DFT results

Formula  Symmetry  Case  Method  Result
Ti5Sn3  P63/mcm  Au substituting for Sn, 1 in 12  DFT-PBEsol  electronic DOS in a window of about ±0.4 eV centered on the Fermi energy 0.941 states/eV per atom
ScKSe2  R-3m  -  hybrid DFT (HSE06)  calculated widest DOS gap near the Fermi level E_F 2.324 eV; calculated gap between the highest occupied and lowest unoccupied levels 2.324 eV